Computed values

Calculations on a (1 0 0)-oriented cubic MgZrPt2 surface in Fm-3m, cubic (2 Pt termination above MgZr) with r2SCAN meta-GGA yield a WF of 5.01 eV.